Computed values

Compound	Space group	Case	Functional	Remark	Result
RhCl3* + H* → RhCl2* + HCl* step on the (110) surface of RhAl with mixed Al/Rh termination	-	-	optB88-vdW//rev-vdW-DF2	this method puts whole depositions too far uphill	energy change of the surface reaction, each species adsorbed on its own 0.53 eV
amorphous Al2O3 with 7.2 OH per nm²	-	reaction O-[C4H11Si]* + MoCl5 → O-MoCl4* + [C4H11Si]Cl at a full inhibitor layer of butylsilane (bound by SiH3(nBu) + H* → SiC4H11* + H2; 2.7 per nm²), 1.11 nm² cell	HSE06-D3(BJ)//r²SCAN+rVV10	not checked against measurements; one patch of a glass that a learned potential made; the separated products may be too high; the slab has a lower form	net reaction energy with reactants and products at infinite separation -0.73 eV
oxygen interstitial defect in a-Ga-Zn-O, Ga/Zn = 2/1	-	at a site where it rests at charge 0 as a peroxide ion, with O bonded to Ga at 1.89 Å, Ga at 2.00 Å, Zn at 2.45 Å, and O bonded to Zn at 1.97 Å, Ga at 2.07 Å	r²SCAN	a learned potential made the glass; not checked against measurements, and a related check on crystals missed; one site in one model	(0/-2) CTL above the VBM 0.85 eV
amorphous InGaZnO4	-	O atom (neighbours Zn at 2.03 Å (which has 5 O), In at 2.16 Å (5 O), Zn at 2.17 Å (5 O), In at 2.27 Å (5 O); 2.69 Å from the defect) at interstitial H (charge -1; as H on metal; nearest metals In at 1.9 Å, In at 2.0 Å, Zn at 3.3 Å, Zn at 3.3 Å and Ga at 3.3 Å)	LAK on r²SCAN geometries	such values missed their lab check; a learned potential made the glass; usually not the lowest form at this charge	¹⁷O C_Q 4.37 MHz; quadrupole asymmetry parameter η 0.16
Rh2KP2	I4/mmm, tetragonal	cell and coordinates from the r²SCAN meta-GGA	LAK + Boltzmann transport with a constant mean free path	not checked against measurements	Δρ_⊥/ρ_0 (orbital, averaged over three axes, Bλ = 100 T·nm) 0.61 %; Δρ_⊥/ρ_0 (orbital, averaged over three axes, Bλ = 1000 T·nm) 27 %; orbital LMR at B × MFP = 100 T nm (mean of three axes) 0.35 %; orbital LMR at B × MFP = 1000 T nm (mean of three axes) 15 %
HfO2, tetragonal, S.G. P42/nmc, cation sites 3.12% La and 3.12% Nb	-	stress-free, Hf30LaNbO64 SQS supercell, one configuration	r²SCAN+rVV10	the tetragonal cell is distorted, and is tetragonal only on average	theoretical density 10.191 g/cm^3; effective polar-mode frequency 244 cm^-1
gaseous SiF2Cl	-	name: chlorodifluorosilyl radical	r²SCAN-D4//ωB97X-D3(BJ)	not checked against measurements	vertical ionization energy 10.07 eV; EA_vert 1.49 eV; VDE of the anion 3.22 eV
aqueous conversion of [BiF4(H2O)]⁻ (square pyramidal, singlet) to [BiF4(H2O)3]⁻ (capped trigonal prismatic, singlet)	-	H₂O(l) used to balance the equation	ωB97M-V/SMD//B3LYP-D4 with 12 explicit outer waters and a learned potential's vibrations	not checked against measurements; unsure by about 10 kJ/mol	standard Gibbs energy change at 25 °C 11.0 kJ/mol
oxygen vacancy near the a-Al2O3/a-InGa3Zn2O8 interface	-	4.9 Å from interface 1 on the amorphous InGa3Zn2O8 side	HSE	one site in one model; a metastable level; the glass itself may hold the carrier; this method missed its lab check	+1/0 trap level above the valence band edge of amorphous InGa3Zn2O8 2.71 eV
pristine Ir(111)	-	F atom (bonded to Mo, and to Ir of the surface; one of 3 alike) of intact adsorbed MoF6, coverage = 0.98/nm2	PBEsol ΔSCF on r²SCAN+rVV10 geometries	not checked against measurements; partly dissociated, with a bond stretched by over 18%	F 1s XPS chemical shift referenced to F bonded to Mo in the free MoF6 molecule after addition of the adsorbate-free surface's work function -4.32 eV
β-ZrF4(100) bearing one additional ZrF4 unit	-	reaction Zr* + F* + Zn(C2H5)2(g) → Zr(C2H5)* + ZnF(C2H5)(g) at the added Zr atom (originally bonded to 6 F), 1.54 nm² slab cell	RPBE//r²SCAN+rVV10	not checked against measurements	energy change on ligand uptake 1.04 eV
bare Ru(0001) surface	-	reaction HfCl4 → HfCl3* + Cl* at a full inhibitor layer of thiophene (bound by thiophene → C4H4S*; 2.5 per nm²), in-plane cell area 1.57 nm²	r²SCAN+rVV10	not checked against measurements	energy change of reaction from isolated reactants to adsorbed products -1.19 eV
platinum (Pt)	Fm-3m, cubic	slip by 1/6[11-2] on the (111) plane, compressed by 3% perpendicular to the plane, with the work term for that constant stress included	PBEsol on r²SCAN geometries	not checked against measurements	γ_us (normal relaxation only) 449 mJ/m²; generalized stacking fault energy (GSFE) at the end of the slip path, relaxed only normal to the fault plane 408 mJ/m²
oxygen-deficient ferroelectric o-phase Hf0.5Zr0.5O2 (Pca2_1), uncompensated, O-site vacancy fraction 1.56%	-	mechanically free, single Hf16Zr16O63 SQS, monodomain, long axis as 1, polarization as 3, sign of P taken from the fluorite reference	r²SCAN+rVV10	not checked against measurements	stiffness matrix element C11 392 GPa; stiffness matrix element C22 396 GPa; stiffness matrix element C33 373 GPa; stiffness matrix element C23 126 GPa; stiffness matrix element C13 115 GPa; stiffness matrix element C12 154 GPa
amorphous oxide with a metal composition of In:Ga:Zn = 3:1:2	-	In atom (with a share of the trapped electrons; neighbours O at 2.08, 2.12, 2.19, 2.20 and 2.34 Å; nearest metal Ga at 3.07 Å; 2.19 Å from the defect) at an O vacancy holding one H (charge -1; as H on metal; the missing O was bonded to 3 In; nearest metals In at 1.5 Å, In at 2.2 Å, Ga at 2.5 Å, In at 2.7 Å and In at 3.5 Å)	LAK ΔSCF on r²SCAN geometries	not checked against measurements; a learned potential made the glass; it may ionize in a larger cell; metals trap two of the electrons, and in HSE06 such forms are almost never as stable as charge +1; includes a lasting rearrangement of the glass; without the cell's charged background, about 0.2 eV higher per unit of positive charge	In 3d chemical shift in binding energy, referenced to the average of all In sites in the defect-free film -0.23 eV
interstitial H in amorphous In-Ga-Zn oxide (In:Ga:Zn = 1:3:2)	-	168-atom sample no. 4	HSE06 (relaxed in HSE06)	a learned potential made the glass; not checked against measurements; the RPA puts such levels lower in energy	(+1/-1) CTL below the CBM (minimum-energy site for each charge, hydridic H only at -1) -0.58 eV; E_CBM − ε(+1/-1), each charge state in its own ground-state site -0.19 eV
silicon (Si)	-	nearest-neighbor Pt_Si–Ga_Si pair, total magnetization (μB): 1 for q = 0, 0 for q = -1	DD-r²SCAN	the spin is unsure; such values missed their lab check	vertical emission energy for radiative capture of an electron by the defect in charge state 0 0.21 eV; vertical excitation energy from the defect level to the CBM, initial charge state -1 0.54 eV; E_em for hole capture at q = -1 (vertical, if radiative) 0.61 eV; vertical optical transition energy for hole ionization at q = 0 0.94 eV
H loss from C2H6* to give C2H5* and H* on Si-terminated C49-TiSi2(021) (a axis shortest, b axis longest)	-	-	optB88-vdW//rev-vdW-DF2	the same calculation in rev-vdW-DF2 missed its lab check	energy barrier for the surface reaction from the adsorbed initial state 1.57 eV; E_TS − E(gas-phase reactant) 1.32 eV
aluminum arsenide (AlAs)	F-43m, cubic	slip by 1/2[1-10] on the (111) plane, shuffle set, n = 10×10²⁰ cm⁻³	PBEsol on r²SCAN geometries	not checked against measurements	γ_us (normal relaxation only) 875 mJ/m²
short-circuited Pt(111)/wurtzite Al0.67Sc0.33N(0001)/Pt(111) capacitor	-	8 cation planes thick, ordered alloy with zigzag chains of the rarer cation, fcc Pt strained to fit the film, abrupt single-domain model, with 1/3 N removed for each outermost cation at its top interface, at the bottom electrode	RPBE on r²SCAN+rVV10 geometries	the same calculation in r2SCAN+rVV10 missed its lab check; a band edge may be pinned at the Fermi level; includes any change in the interface's bonding	change in electron barrier height on polarisation reversal (pointing away from the electrode minus towards it) -0.55 eV
zinc-blende SiGe	F-43m, cubic	Hg_Si, ordered alloy, total magnetic moment 1 μB for q = -1 and 0 μB for q = -2	DD-r²SCAN	-	(-1/-2) CTL above the VBM 0.62 eV; (-1/-2) CTL below the CBM 0.47 eV
gas-phase ion-pair formation e⁻ + Ga(NEt2)2 → Ga(NEt2)⁺ + NEt2⁻ + e⁻	-	-	ωB97M-V//ωB97X-D3(BJ)	not checked against measurements	minimum energy thermochemically required for the reaction at 0 K 7.48 eV
a-SiO2 with OH coverage of 4.1 nm⁻²	-	Si atom (in C4H11OSi; bonded to O and 2 C, and to O of the surface) of the adsorbed product of the step O-H* + SiMe3(OEt) → O-SiMe2(OEt)* + CH4, coverage = 0.69/nm2	HSE06 ΔSCF on r²SCAN+rVV10 geometries	its lab check passed, but had no case like this; one small patch, and a learned potential made the glass; the surface is metastable, as it has a lower form; the product may have lower forms	Si 2p3/2 XPS peak position on a binding-energy scale zeroed at the adsorbate-free surface's vacuum level and calibrated with one measured line 107.31 eV; E_B(Si 2p3/2) − E_B(substrate Si 2p3/2) -1.60 eV
gas-phase reaction BMe2(NHtBu) → BMe2 + NHtBu	-	-	CCSD(T)//PBE0-D3(BJ)	not checked against measurements	ΔH_diss(298 K) of the bond 538.7 kJ/mol